Relaxed structures from a DFT study of N on O's site next to Zn on Ga's site in InGaZnO4 (P2/m)

They can include metastable forms and reference structures, such as a clean host or a free molecule. Learned potentials proposed many of the starting structures, and made any amorphous part.

A periodic cell (Ga23In24NO95Zn25, charge +3, net moment 1 μB), relaxed in HSE06:
168
Lattice="-6.6269 -7.6318 8.5523 -6.6422 7.5823 -8.6074 -3.3892 -9.5682 -8.6349" pbc="T T T"
O -9.956 -1.844 -15.082
Ga -8.356 -2.884 -14.747
O -13.408 -5.839 -12.784
O -6.721 -5.797 -12.826
O -8.402 -2.903 -12.812
O -10.009 -5.785 -12.713
O -11.624 -2.899 -12.698
O -10.021 -0.089 -12.669
O -8.306 2.791 -12.623
In -11.673 -4.836 -11.717
In -8.372 -4.825 -11.708
In -6.698 -1.971 -11.672
In -10.008 -1.998 -11.576
In -8.321 0.893 -11.586
O -11.737 -6.775 -10.76
O -6.728 -3.894 -10.694
O -8.385 -6.722 -10.574
O -10.02 -3.91 -10.554
O -8.346 -1.04 -10.632
Zn -11.598 -6.732 -8.769
Zn -5.146 -6.647 -8.741
Zn -6.697 -3.864 -8.705
Zn -8.332 -1.03 -8.651
Ga -6.731 -9.595 -8.625
Ga -8.371 -6.724 -8.624
Ga -10.021 -3.894 -8.598
Ga -11.654 -1.022 -8.577
Ga -5.026 -1.027 -8.596
Ga -6.683 1.872 -8.577
O -6.761 -7.702 -8.451
O -13.205 -7.774 -8.403
O -8.401 -4.854 -8.41
O -10.058 -2.013 -8.416
O -6.732 3.755 -8.371
O -9.943 -7.653 -8.321
Zn -14.581 -6.522 -8.252
O -11.624 -4.815 -8.332
O -4.963 -4.764 -8.339
O -6.618 -1.948 -8.286
O -8.285 0.932 -8.281
O -13.375 -9.641 -6.468
O -6.725 -9.58 -6.504
O -4.867 -6.724 -6.478
O -5.05 -1.014 -6.457
O -6.675 1.842 -6.479
O -9.968 -9.524 -6.37
O -15.056 -6.798 -6.362
O -8.364 -6.754 -6.445
O -10.035 -3.902 -6.449
O -3.412 -3.882 -6.42
O -11.674 -1.028 -6.427
O -8.255 -0.993 -6.367
O -8.366 4.708 -6.393
O -11.579 -6.684 -6.295
O -13.217 -3.854 -6.282
O -6.603 -3.86 -6.325
O -9.895 1.885 -6.266
O -4.932 4.799 -6.348
Ga -8.345 -10.482 -6.219
Ga -6.642 -1.967 -6.153
Ga -8.272 0.892 -6.195
Zn -11.665 -10.538 -6.092
Zn -5.029 -10.496 -6.074
Ga -9.975 -7.652 -6.143
Zn -6.652 -7.66 -6.076
Ga -11.622 -4.82 -6.111
Zn -8.332 -4.821 -6.062
Ga -4.984 -4.819 -6.143
Zn -9.972 -1.967 -6.053
Zn -3.352 -1.948 -6.055
Zn -6.648 3.786 -6.059
Zn -13.256 -7.73 -6.045
Zn -5.005 0.905 -6.036
Ga -3.345 -7.647 -5.894
O -8.342 -10.403 -4.269
O -8.219 0.857 -4.252
O -9.989 -7.638 -4.174
O -5.013 -4.863 -4.203
O -13.301 -1.956 -4.205
O -6.658 -1.97 -4.208
O -9.951 -13.418 -4.072
O -11.629 -10.532 -4.101
O -13.302 -7.677 -4.075
O -6.614 -7.624 -4.094
O -11.61 -4.825 -4.147
O -8.353 -4.819 -4.051
O -9.958 -1.923 -4.066
O -3.345 -1.948 -4.07
O -4.973 0.922 -4.08
O -11.613 0.985 -4.032
In -8.357 -12.272 -3.312
In -9.829 1.781 -3.265
In -11.673 -12.446 -3.117
In -10.009 -9.546 -3.079
In -6.655 -9.535 -3.099
In -11.662 -6.729 -3.084
In -8.307 -6.731 -3.09
In -13.296 -3.865 -3.087
In -6.662 -3.867 -3.112
In -3.357 -3.861 -3.072
In -9.985 -3.826 -3.052
In -11.639 -0.995 -3.073
In -8.285 -1.022 -3.068
In -5.006 -1.004 -3.072
In -6.623 1.869 -3.067
In -5.019 -6.7 -2.985
In -1.725 -1.022 -3.048
In -3.385 1.873 -3.026
O -11.737 -14.39 -2.176
O -6.734 -11.495 -2.16
O -8.334 -8.622 -2.08
O -11.661 -2.905 -2.068
O -5.032 -2.928 -2.08
O -6.659 -0.047 -2.069
O -9.96 -11.502 -2.031
O -11.655 -8.625 -1.977
O -9.995 -5.776 -1.978
O -3.371 -5.746 -2.024
O -8.294 -2.915 -1.955
O -9.951 -0.002 -2
O -5.03 -8.608 -1.912
O -13.282 -5.768 -1.95
O -6.679 -5.746 -1.944
O -1.706 -2.899 -1.917
O -3.354 -0.04 -1.927
O -9.107 -14.773 -1.352
N -9.79 -15.164 -0.386
Zn -6.627 -11.414 -0.17
Zn -13.276 -0.181 -0.161
Ga -9.979 -11.481 -0.073
Zn -8.315 -8.646 -0.096
Zn -3.349 -5.73 -0.057
Zn -11.632 -2.896 -0.086
Zn -5.001 -2.883 -0.116
Zn -6.646 -0.016 -0.079
Zn -9.981 -5.756 -0.012
Ga -6.666 -5.748 -0.025
Ga -8.302 -2.9 -0.018
Ga -1.71 -2.889 0.014
Ga -9.932 -0.033 -0.044
O -10.043 -9.612 0.14
O -8.333 -12.287 0.197
O -11.669 -6.751 0.155
O -5.069 -6.712 0.228
O -6.697 -3.884 0.236
O -8.349 -1.032 0.169
O -1.726 -1.009 0.21
O -11.544 -0.941 0.245
O -6.6 -9.527 0.32
O -8.261 -6.679 0.299
O -9.913 -3.82 0.265
O -4.942 -0.963 0.33
O -3.314 -3.796 0.367
O -9.928 -5.708 2.125
O -8.259 -8.603 2.215
O -6.714 -5.78 2.242
O -8.342 -2.911 2.15
Ga -8.31 -6.73 2.392
Ga -9.951 -3.802 2.449
O -4.925 -2.811 2.375
Ga -6.63 -9.556 2.458
Zn -4.98 -6.68 2.529
Zn -6.635 -3.825 2.513
Ga -3.32 -3.804 2.456
Zn -8.323 -12.358 2.568
O -8.439 -6.752 4.322
In -6.806 -5.824 5.279
O -6.726 -7.658 6.464

A periodic cell (Ga23In24NO95Zn25, charge +1, net moment 1 μB), relaxed in HSE06:
168
Lattice="-6.6269 -7.6318 8.5523 -6.6422 7.5823 -8.6074 -3.3892 -9.5682 -8.6349" pbc="T T T"
O -9.955 -1.864 -15.001
Ga -8.356 -2.9 -14.742
O -13.418 -5.844 -12.765
O -6.742 -5.764 -12.832
O -8.399 -2.904 -12.796
O -10.026 -5.784 -12.685
O -11.638 -2.906 -12.679
O -10.018 -0.081 -12.66
O -8.31 2.788 -12.656
In -11.685 -4.839 -11.693
In -8.37 -4.823 -11.701
In -6.695 -1.961 -11.686
In -10.008 -1.994 -11.584
In -8.316 0.9 -11.602
O -11.75 -6.78 -10.731
O -6.727 -3.874 -10.692
O -8.382 -6.725 -10.575
O -8.344 -1.03 -10.638
O -10.019 -3.902 -10.549
Zn -5.025 -6.663 -8.759
Ga -13.328 -9.609 -8.664
Zn -11.614 -6.743 -8.733
Zn -6.685 -3.859 -8.706
Zn -8.328 -1.019 -8.656
Ga -6.693 -9.577 -8.634
Ga -8.339 -6.73 -8.63
Ga -10.012 -3.893 -8.598
Ga -11.654 -1.017 -8.582
Ga -5.035 -1.002 -8.595
Ga -6.676 1.864 -8.576
O -13.223 -7.781 -8.371
O -6.721 -7.688 -8.44
Zn -14.738 -6.617 -8.36
O -8.391 -4.853 -8.415
O -10.053 -2.006 -8.419
O -6.733 3.749 -8.376
O -9.927 -7.652 -8.329
O -11.616 -4.812 -8.342
O -4.97 -4.756 -8.316
O -6.622 -1.938 -8.285
O -8.286 0.935 -8.277
O -6.714 -9.578 -6.486
O -8.358 -6.752 -6.455
O -10.031 -3.898 -6.465
O -13.373 -9.651 -6.442
O -9.954 -9.538 -6.391
O -15.071 -6.81 -6.402
O -4.88 -6.708 -6.397
O -3.415 -3.868 -6.403
O -11.674 -1.026 -6.436
O -8.256 -0.984 -6.353
O -5.053 -1.015 -6.437
O -6.692 1.851 -6.449
O -8.365 4.709 -6.368
O -11.569 -6.686 -6.327
O -13.221 -3.852 -6.334
O -6.598 -3.842 -6.327
O -9.899 1.891 -6.273
O -4.946 4.788 -6.322
Ga -8.328 -10.488 -6.216
Ga -9.966 -7.66 -6.158
Ga -8.276 0.901 -6.174
Zn -11.66 -10.548 -6.099
Zn -5.018 -10.497 -6.07
Zn -13.271 -7.718 -6.087
Zn -6.644 -7.651 -6.078
Ga -11.625 -4.818 -6.134
Zn -8.321 -4.817 -6.071
Ga -4.987 -4.809 -6.142
Zn -9.971 -1.965 -6.055
Ga -6.639 -1.957 -6.142
Zn -3.353 -1.936 -6.057
Zn -4.997 0.919 -6.054
Zn -6.651 3.786 -6.04
Ga -3.351 -7.649 -5.894
O -8.341 -10.432 -4.263
O -9.987 -7.67 -4.211
O -11.634 -4.819 -4.193
O -5.014 -4.844 -4.191
O -13.296 -1.987 -4.233
O -6.659 -1.959 -4.195
O -8.245 0.862 -4.227
O -9.943 -13.421 -4.074
O -11.625 -10.53 -4.11
O -13.295 -7.666 -4.099
O -6.627 -7.624 -4.084
O -8.311 -4.796 -4.082
O -9.954 -1.938 -4.07
O -3.345 -1.94 -4.068
O -4.992 0.92 -4.068
O -11.608 0.973 -4.037
In -8.371 -12.293 -3.26
In -9.858 1.776 -3.214
In -11.684 -12.445 -3.138
In -10.01 -9.546 -3.084
In -6.667 -9.535 -3.093
In -11.644 -6.72 -3.094
In -8.33 -6.711 -3.094
In -13.296 -3.874 -3.105
In -9.98 -3.865 -3.067
In -6.66 -3.861 -3.096
In -3.353 -3.857 -3.086
In -11.636 -1.018 -3.086
In -8.291 -1.029 -3.059
In -5.001 -0.994 -3.061
In -1.713 -1.018 -3.073
In -3.379 1.88 -3.08
In -5.027 -6.692 -2.987
In -6.631 1.868 -3.05
O -11.785 -14.357 -2.216
O -6.743 -11.497 -2.133
O -8.341 -8.624 -2.085
O -9.997 -5.784 -2.078
O -11.657 -2.927 -2.08
O -5.024 -2.919 -2.073
O -6.667 -0.052 -2.054
O -9.976 -11.489 -2.024
O -11.66 -8.626 -1.987
O -13.292 -5.766 -1.963
O -3.366 -5.739 -2.031
O -9.951 -0.025 -1.985
O -5.029 -8.606 -1.915
O -6.677 -5.744 -1.934
O -8.301 -2.917 -1.947
O -1.703 -2.902 -1.933
O -3.341 -0.03 -1.936
O -9.111 -14.788 -1.391
N -9.914 -15.243 -0.361
Zn -13.224 -0.074 -0.164
Ga -9.988 -11.478 -0.067
Zn -6.648 -11.431 -0.132
Zn -8.325 -8.624 -0.098
Zn -9.984 -5.76 -0.098
Zn -3.342 -5.72 -0.061
Zn -11.628 -2.904 -0.095
Zn -4.989 -2.878 -0.105
Zn -6.632 -0.023 -0.066
Ga -6.671 -5.749 -0.002
Ga -8.312 -2.907 -0.006
Ga -1.691 -2.869 -0.004
O -10.053 -9.602 0.14
O -8.353 -12.306 0.219
O -11.7 -6.755 0.158
O -5.056 -6.71 0.215
O -6.692 -3.872 0.225
O -8.346 -1.033 0.185
O -1.691 -0.996 0.215
O -6.605 -9.518 0.308
O -8.264 -6.676 0.305
O -9.915 -3.818 0.296
O -11.536 -0.965 0.275
O -4.908 -0.951 0.324
O -3.291 -3.785 0.361
O -8.259 -8.592 2.225
O -6.701 -5.774 2.197
O -9.921 -5.713 2.222
O -8.333 -2.92 2.166
Ga -6.637 -9.554 2.442
Ga -8.318 -6.706 2.398
Ga -9.955 -3.825 2.427
O -4.916 -2.817 2.35
Zn -8.323 -12.381 2.516
Zn -4.986 -6.676 2.543
Zn -6.63 -3.83 2.53
Ga -3.313 -3.803 2.467
O -8.381 -6.744 4.339
In -6.773 -5.813 5.392
O -6.707 -7.729 6.434

A periodic cell (Ga23In24NO95Zn25, charge +2, net moment 2 μB), relaxed in HSE06:
168
Lattice="-6.6269 -7.6318 8.5523 -6.6422 7.5823 -8.6074 -3.3892 -9.5682 -8.6349" pbc="T T T"
O -9.951 -1.938 -15.174
Ga -8.36 -2.879 -14.75
O -13.413 -5.838 -12.771
O -6.71 -5.784 -12.799
O -8.378 -2.875 -12.813
O -10.012 -5.769 -12.711
O -11.623 -2.878 -12.7
O -9.988 -0.078 -12.598
O -8.316 2.787 -12.549
In -11.669 -4.817 -11.725
In -8.366 -4.812 -11.726
In -10.005 -1.973 -11.574
In -6.688 -1.969 -11.618
In -8.339 0.884 -11.516
O -11.728 -6.758 -10.759
O -6.735 -3.895 -10.675
O -8.403 -6.703 -10.57
O -10.016 -3.889 -10.557
O -8.337 -1.057 -10.583
Zn -11.609 -6.707 -8.773
Ga -13.327 -9.593 -8.671
Zn -5.152 -6.641 -8.736
Zn -6.699 -3.846 -8.69
Ga -6.75 -9.606 -8.616
O -13.323 -7.684 -8.553
Ga -8.391 -6.721 -8.626
Ga -10.029 -3.875 -8.602
Zn -8.339 -1.024 -8.611
Ga -5.01 -1.007 -8.567
O -6.79 -7.711 -8.482
Ga -6.667 1.857 -8.533
O -8.412 -4.842 -8.398
O -4.953 -4.733 -8.401
O -10.077 -1.998 -8.409
O -9.973 -7.655 -8.333
O -11.631 -4.8 -8.345
O -6.61 -1.93 -8.27
O -8.294 0.938 -8.258
O -6.726 3.752 -8.341
Ga -14.674 -6.57 -8.126
O -4.941 -6.677 -6.586
O -13.386 -9.575 -6.524
O -6.732 -9.58 -6.512
O -8.388 -6.756 -6.469
O -10.061 -3.898 -6.454
O -3.36 -3.914 -6.49
O -9.981 -9.53 -6.379
O -14.951 -6.733 -6.351
O -11.613 -6.688 -6.353
O -11.69 -1.04 -6.428
O -8.265 -0.995 -6.355
O -5.03 -1.027 -6.428
O -6.686 1.842 -6.443
O -8.377 4.707 -6.383
O -13.253 -3.853 -6.32
O -6.581 -3.847 -6.349
O -9.912 1.885 -6.269
O -4.915 4.807 -6.32
Ga -8.352 -10.482 -6.215
Ga -9.995 -7.657 -6.162
Ga -4.973 -4.827 -6.177
Ga -6.634 -1.957 -6.158
Ga -8.28 0.896 -6.171
Zn -11.684 -10.532 -6.083
Zn -5.015 -10.484 -6.083
Zn -6.649 -7.643 -6.116
Ga -11.645 -4.816 -6.102
Zn -8.331 -4.81 -6.104
Zn -6.641 3.796 -6.06
Zn -9.986 -1.969 -6.026
Zn -3.342 -1.965 -6.035
Zn -4.987 0.913 -6.033
Zn -13.232 -7.727 -5.908
Zn -3.395 -7.68 -5.899
O -8.341 -10.397 -4.269
O -10.022 -7.652 -4.216
O -11.65 -4.827 -4.166
O -4.978 -4.846 -4.234
O -13.308 -1.97 -4.182
O -6.661 -1.956 -4.214
O -8.236 0.858 -4.236
O -11.647 -10.524 -4.095
O -6.62 -7.616 -4.129
O -8.324 -4.784 -4.114
O -4.99 0.923 -4.056
O -9.958 -13.365 -4.048
O -13.29 -7.663 -3.994
O -3.345 -1.985 -4.048
O -9.962 -1.935 -4.044
O -11.573 0.939 -4.013
In -8.355 -12.262 -3.288
In -8.34 -6.71 -3.163
In -6.658 -3.856 -3.168
In -9.836 1.785 -3.227
In -11.672 -12.449 -3.084
In -10.011 -9.532 -3.091
In -6.659 -9.509 -3.105
In -9.975 -3.86 -3.055
In -8.29 -1.031 -3.052
In -5.01 -1.001 -3.074
In -6.628 1.872 -3.072
In -11.639 -6.709 -3.011
In -5.002 -6.704 -3.045
In -13.292 -3.869 -3.041
In -3.37 -3.86 -3.008
In -11.64 -1.002 -3.025
In -1.733 -1.03 -2.994
In -3.393 1.871 -2.997
O -11.713 -14.417 -2.165
O -6.724 -11.469 -2.164
O -8.337 -8.588 -2.094
O -9.961 -5.779 -2.059
O -11.651 -2.924 -2.056
O -5.065 -2.931 -2.063
O -6.67 -0.049 -2.063
O -9.946 -11.463 -2.024
O -11.636 -8.635 -1.954
O -6.67 -5.742 -2.022
O -3.408 -5.738 -1.973
O -9.925 -0.004 -1.978
O -5.054 -8.585 -1.895
O -13.292 -5.763 -1.912
O -8.276 -2.929 -1.941
O -1.705 -2.908 -1.882
O -3.39 -0.063 -1.906
O -9.038 -14.734 -1.616
N -9.545 -15.022 -0.53
Zn -6.623 -11.405 -0.177
Ga -6.673 -5.746 -0.166
Ga -9.965 -11.472 -0.08
Zn -8.314 -8.602 -0.104
Zn -9.962 -5.762 -0.071
Zn -11.61 -2.919 -0.071
Zn -5.02 -2.896 -0.097
Zn -13.27 -0.197 -0.139
Zn -6.65 -0.026 -0.082
O -8.31 -12.426 0.043
Ga -5.039 -8.598 0.042
Zn -3.368 -5.732 -0.01
Ga -8.315 -2.907 0.001
Ga -1.711 -2.896 0.051
O -10.016 -9.605 0.154
O -11.678 -6.759 0.169
O -11.517 -0.964 0.198
O -8.355 -1.025 0.182
O -1.746 -1.017 0.193
O -6.626 -9.529 0.315
O -5.126 -6.69 0.293
O -6.706 -3.933 0.285
O -9.905 -3.825 0.298
O -4.962 -0.978 0.344
O -8.196 -6.646 0.365
O -3.327 -3.793 0.38
O -8.266 -8.603 2.233
O -9.924 -5.709 2.213
O -8.34 -2.896 2.16
Ga -8.347 -6.726 2.427
O -4.934 -2.814 2.381
Ga -6.65 -9.55 2.484
Zn -4.999 -6.688 2.543
Ga -9.941 -3.826 2.454
Zn -6.648 -3.824 2.53
Ga -3.331 -3.804 2.473
O -6.751 -5.793 2.637
Zn -8.319 -12.332 2.698
O -8.527 -6.831 4.383
In -6.826 -5.841 5.099
O -6.725 -7.637 6.486

A periodic cell (Ga23In24NO95Zn25), relaxed in HSE06:
168
Lattice="-6.6269 -7.6318 8.5523 -6.6422 7.5823 -8.6074 -3.3892 -9.5682 -8.6349" pbc="T T T"
O -9.957 -1.922 -15.128
Ga -8.371 -2.869 -14.753
O -6.733 -5.769 -12.823
O -8.383 -2.88 -12.807
O -10.017 -5.769 -12.71
O -11.627 -2.891 -12.695
O -10.004 -0.071 -12.564
O -8.312 2.795 -12.564
In -11.677 -4.824 -11.716
In -8.371 -4.812 -11.717
In -10.006 -1.977 -11.576
In -6.69 -1.97 -11.627
In -8.337 0.887 -11.534
O -11.737 -6.76 -10.745
O -6.733 -3.89 -10.677
O -8.402 -6.713 -10.579
O -10.016 -3.894 -10.55
O -8.331 -1.055 -10.585
Zn -11.623 -6.716 -8.753
Zn -13.276 -3.858 -8.759
Ga -13.344 -9.571 -8.671
Zn -5.031 -6.727 -8.727
Zn -6.668 -3.879 -8.689
Ga -6.735 -9.589 -8.637
Ga -8.361 -6.73 -8.633
Ga -10.009 -3.887 -8.599
Ga -11.672 -1.03 -8.568
Zn -8.326 -1.029 -8.615
Ga -5.013 -1.018 -8.572
O -13.32 -7.682 -8.486
O -6.758 -7.709 -8.477
Ga -6.67 1.864 -8.545
O -8.395 -4.853 -8.404
O -4.941 -4.779 -8.386
O -10.062 -2.009 -8.396
O -6.727 3.758 -8.36
O -9.958 -7.647 -8.332
O -11.612 -4.802 -8.324
O -6.606 -1.951 -8.271
O -8.283 0.932 -8.261
Ga -14.803 -6.648 -8.149
O -13.386 -9.587 -6.501
O -6.732 -9.576 -6.488
O -8.368 -6.759 -6.463
O -4.941 -6.682 -6.525
O -3.376 -3.915 -6.452
O -9.972 -9.531 -6.376
O -10.034 -3.905 -6.443
O -11.685 -1.039 -6.434
O -8.252 -0.99 -6.353
O -5.034 -1.028 -6.431
O -6.69 1.855 -6.444
O -8.369 4.721 -6.396
O -14.936 -6.73 -6.318
O -11.584 -6.692 -6.336
O -13.236 -3.854 -6.324
O -6.577 -3.854 -6.345
O -9.909 1.893 -6.295
O -4.93 4.817 -6.335
Ga -8.343 -10.484 -6.209
Ga -9.973 -7.658 -6.151
Ga -8.282 0.903 -6.17
Zn -11.684 -10.527 -6.09
Zn -5.011 -10.473 -6.083
Zn -6.636 -7.643 -6.084
Ga -11.63 -4.819 -6.117
Zn -8.313 -4.822 -6.079
Ga -4.976 -4.839 -6.146
Ga -6.631 -1.967 -6.149
Zn -3.342 -1.969 -6.053
Zn -4.991 0.917 -6.055
Zn -6.645 3.806 -6.06
Zn -9.978 -1.968 -6.045
Zn -13.232 -7.715 -5.944
Zn -3.375 -7.659 -5.866
O -8.345 -10.438 -4.26
O -6.764 -13.414 -4.183
O -9.998 -7.659 -4.204
O -11.646 -4.827 -4.176
O -4.995 -4.846 -4.197
O -13.306 -1.984 -4.206
O -6.663 -1.965 -4.206
O -8.263 0.874 -4.232
O -9.971 -13.404 -4.086
O -11.644 -10.527 -4.1
O -6.623 -7.617 -4.09
O -8.309 -4.795 -4.089
O -3.346 -1.969 -4.064
O -9.965 -1.932 -4.063
O -4.997 0.924 -4.075
O -11.615 0.95 -4.051
O -13.284 -7.669 -4.009
In -8.367 -12.31 -3.256
In -9.879 1.8 -3.203
In -11.682 -12.454 -3.105
In -10.007 -9.55 -3.095
In -6.665 -9.532 -3.103
In -8.326 -6.71 -3.099
In -13.292 -3.869 -3.05
In -9.978 -3.858 -3.07
In -6.66 -3.864 -3.103
In -11.647 -1.004 -3.053
In -8.3 -1.019 -3.066
In -5.012 -0.997 -3.079
In -6.64 1.876 -3.07
In -11.635 -6.716 -3.036
In -5.016 -6.7 -2.977
In -3.366 -3.856 -3.022
In -1.727 -1.024 -3.042
In -3.395 1.88 -3.049
O -11.782 -14.383 -2.176
O -6.732 -11.487 -2.143
O -8.343 -8.62 -2.089
O -9.982 -5.772 -2.065
O -11.65 -2.921 -2.067
O -5.047 -2.911 -2.061
O -6.674 -0.046 -2.069
O -9.959 -11.487 -2.024
O -11.633 -8.639 -1.956
O -3.387 -5.724 -1.973
O -9.947 -0.001 -1.986
O -5.054 -8.619 -1.89
O -13.287 -5.766 -1.923
O -6.677 -5.742 -1.936
O -8.3 -2.908 -1.95
O -1.706 -2.894 -1.898
O -3.373 -0.044 -1.942
O -9.071 -14.749 -1.612
N -9.611 -15.054 -0.423
Ga -9.965 -11.507 -0.072
Zn -8.321 -8.629 -0.105
Zn -9.982 -5.75 -0.084
Zn -11.627 -2.876 -0.082
Zn -5.013 -2.879 -0.09
Zn -6.649 -0.015 -0.083
Ga -6.683 -5.749 -0.009
Zn -3.357 -5.725 -0.01
Ga -8.325 -2.886 -0.009
Ga -1.699 -2.863 0.033
O -8.317 -12.429 0.115
O -10.027 -9.632 0.16
O -11.689 -6.765 0.175
O -5.082 -6.719 0.242
O -6.714 -3.876 0.235
O -8.365 -1.004 0.177
O -1.734 -0.984 0.195
O -11.545 -0.925 0.209
O -6.623 -9.543 0.321
O -8.266 -6.684 0.312
O -9.92 -3.808 0.292
O -4.947 -0.951 0.329
O -3.31 -3.777 0.367
O -8.264 -8.599 2.236
O -6.723 -5.771 2.234
O -9.924 -5.7 2.213
O -8.346 -2.89 2.155
O -4.932 -2.812 2.342
Ga -8.334 -6.713 2.398
Ga -9.953 -3.814 2.433
Ga -6.646 -9.554 2.465
Zn -4.997 -6.682 2.538
Zn -6.649 -3.818 2.525
Ga -3.323 -3.795 2.459
Zn -8.305 -12.346 2.662
O -8.429 -6.767 4.341
In -6.808 -5.827 5.315
O -6.732 -7.703 6.476
Zn -6.64 -7.622 8.474

A periodic cell (Ga23In24NO95Zn25, charge +1, net moment 1 μB), relaxed in HSE06:
168
Lattice="-6.6269 -7.6318 8.5523 -6.6422 7.5823 -8.6074 -3.3892 -9.5682 -8.6349" pbc="T T T"
O -9.964 -1.992 -15.071
Ga -8.355 -2.909 -14.741
O -13.34 -5.809 -12.843
O -6.694 -5.78 -12.78
O -8.376 -2.875 -12.773
O -9.995 -5.771 -12.707
O -11.64 -2.912 -12.702
O -8.317 2.809 -12.672
O -9.971 -0.09 -12.606
In -11.679 -4.843 -11.727
In -8.359 -4.827 -11.698
In -10.035 -1.994 -11.62
In -8.341 0.941 -11.604
O -11.691 -6.755 -10.726
O -6.726 -3.875 -10.681
O -8.371 -6.724 -10.573
O -10.01 -3.884 -10.556
O -8.334 -1.031 -10.54
Ga -13.349 -9.617 -8.658
Zn -11.665 -6.737 -8.741
Zn -6.698 -3.87 -8.697
Ga -14.911 -6.705 -8.63
Ga -8.399 -6.741 -8.629
Zn -5.146 -6.705 -8.627
Ga -10.019 -3.896 -8.615
Zn -8.333 -1.01 -8.564
Ga -5.02 -0.992 -8.613
Ga -6.668 1.858 -8.595
Zn -6.681 7.474 -8.6
O -13.346 -7.741 -8.48
O -6.813 -7.728 -8.442
O -8.408 -4.86 -8.416
O -10.038 -1.992 -8.43
O -6.713 3.737 -8.39
O -9.987 -7.659 -8.318
O -11.623 -4.807 -8.317
O -4.982 -4.756 -8.34
O -6.632 -1.923 -8.338
O -8.281 0.93 -8.328
O -14.998 -6.754 -6.593
O -13.386 -9.619 -6.484
O -6.747 -9.602 -6.475
O -8.401 -6.751 -6.457
O -5.002 -6.661 -6.465
O -10.043 -3.889 -6.476
O -11.678 -1.041 -6.472
O -5.065 -1.02 -6.454
O -6.706 1.837 -6.452
O -9.959 -9.551 -6.365
O -3.408 -3.871 -6.449
O -6.613 -3.811 -6.363
O -8.262 -0.968 -6.431
O -9.912 1.883 -6.353
O -8.349 4.69 -6.437
O -11.617 -6.702 -6.334
O -13.248 -3.836 -6.34
O -4.911 4.778 -6.28
Ga -8.347 -10.525 -6.17
Ga -10 -7.671 -6.161
Ga -11.647 -4.82 -6.163
Zn -11.676 -10.543 -6.105
Zn -5.036 -10.518 -6.078
Zn -13.345 -7.682 -6.089
Zn -6.683 -7.665 -6.066
Zn -8.331 -4.818 -6.077
Ga -5.001 -4.803 -6.148
Ga -6.637 -1.95 -6.108
Zn -3.343 -1.935 -6.053
Ga -8.301 0.936 -6.118
Zn -6.637 3.789 -6.059
Zn -3.35 -7.651 -5.956
Zn -9.996 -1.969 -6.041
Zn -4.99 0.922 -6.049
O -8.344 -10.526 -4.227
O -10.004 -7.675 -4.217
O -11.643 -4.821 -4.218
O -5.013 -4.821 -4.204
O -13.287 -1.941 -4.208
O -6.678 -1.937 -4.199
O -8.304 0.889 -4.206
O -10.002 -13.391 -4.097
O -11.638 -10.534 -4.116
O -13.349 -7.685 -4.075
O -6.631 -7.641 -4.083
O -8.302 -4.792 -4.094
O -9.94 -1.937 -4.085
O -3.323 -1.908 -4.065
O -11.605 0.906 -4.075
O -4.965 0.938 -4.065
In -11.66 -12.448 -3.096
In -8.345 -12.429 -3.114
In -13.292 -9.607 -3.123
In -9.991 -9.578 -3.115
In -6.684 -9.566 -3.104
In -11.648 -6.723 -3.112
In -8.328 -6.715 -3.099
In -13.295 -3.86 -3.125
In -9.975 -3.864 -3.087
In -6.664 -3.856 -3.076
In -3.352 -3.824 -3.082
In -11.622 -1.001 -3.066
In -4.993 -0.975 -3.062
In -9.953 1.863 -3.08
In -6.633 1.876 -3.072
In -5.016 -6.699 -3.01
In -8.309 -0.997 -3.041
In -1.677 -0.963 -3.035
In -3.322 1.887 -3.033
O -11.689 -14.366 -2.068
O -6.692 -11.481 -2.113
O -8.352 -8.628 -2.101
O -10.002 -5.781 -2.098
O -11.65 -2.927 -2.103
O -5.03 -2.897 -2.081
O -6.664 -0.038 -2.066
O -8.315 -14.315 -1.997
O -9.995 -11.471 -1.999
O -11.65 -8.625 -1.998
O -13.29 -5.765 -1.984
O -6.674 -5.75 -1.95
O -3.377 -5.708 -2.031
O -8.313 -2.905 -1.955
O -9.951 -0.041 -1.968
O -5.038 -8.624 -1.92
O -1.677 -2.88 -1.943
O -3.334 -0.02 -1.935
Ga -10.004 -11.475 -0.059
Zn -6.667 -11.445 -0.131
Zn -8.33 -8.607 -0.116
Zn -9.969 -5.762 -0.113
Zn -3.365 -5.726 -0.052
Zn -11.614 -2.919 -0.12
Zn -5.006 -2.887 -0.09
Zn -6.648 -0.028 -0.076
N -9.958 -15.268 0.009
Ga -5.041 -8.602 0.01
Ga -6.685 -5.753 -0.002
Ga -8.324 -2.907 -0.006
Ga -1.699 -2.899 0.001
Ga -3.359 -0.037 0.01
O -8.377 -12.411 0.13
O -10.046 -9.594 0.157
O -11.69 -6.75 0.161
O -5.072 -6.724 0.191
O -6.713 -3.876 0.189
O -11.542 -0.989 0.249
O -8.357 -1.025 0.184
O -1.765 -1.03 0.19
O -6.633 -9.529 0.307
O -8.276 -6.681 0.293
O -9.921 -3.833 0.292
O -3.301 -3.796 0.322
O -4.952 -0.957 0.31
O -8.34 -2.913 2.146
O -6.695 -5.767 2.154
O -8.258 -8.564 2.261
O -9.901 -5.718 2.26
O -4.926 -2.839 2.279
Zn -8.326 -12.429 2.494
Ga -6.65 -9.54 2.451
Ga -8.292 -6.687 2.466
Ga -9.933 -3.836 2.457
Ga -3.311 -3.803 2.463
Zn -4.994 -6.683 2.551
Zn -6.637 -3.829 2.55
O -8.289 -6.685 4.417
In -6.621 -5.727 5.543
O -6.655 -7.643 6.564
